At the PBE+U level, Mg3Ni2O6 (R-3c) shows an average volume per atom of 10.0 Å³ per atom.
According to HSE06, Ba2ZrTiO6 (Fm-3m) (+1% uniaxial strain along [001]) (remark: doubtful: it includes the strain energy of another functional's geometry) has an energy relative to the unstrained structure of 0.219 meV/atom.
According to RPBE, a 2D form of CuInAsCl (remark: doubtful) has a workfunction of 4.43 eV.
According to PBE, SnGe5Se2Te4 (Cm) (+1% axial strain in the [001] direction) has a longest center-to-vertex distance in the Sn coordination polyhedron of 3.338 Å and a mean ε_trans of -0.027 %.
According to PBE+D3(BJ), HgPSe3 (C2/m) has a lattice constant a of 6.606 Å, a length of lattice vector b of 11.35 Å, a c-axis length of 7.051 Å, a calculated density of 6.206 g/cm³, a mean distance to the closest neighbouring atom of 2.323 Å and an angle β between the conventional lattice vectors a and c of 108.5 degrees. In experiments on HgPSe3 (monoclinic, C2/c), the density is 6.05 g/cm³ (directly measured, not X-ray).
At the PBE level, HfZr2N3 (P-3m1) (biaxial ε∥ = -1%, (0001) plane) shows a (0001) out-of-plane strain of 0.910 %.
At the PET-OMAD-S (machine-learned potential) level, Ta2NbCN2 (P3m1) shows a formation energy per atom of -1.03 eV per atom.
At the optB88-vdW level, ScInGaAlS6 (R3) (biaxial ε∥ = -1%, (11-20) plane) shows a calculated E_gap of 1.55 eV.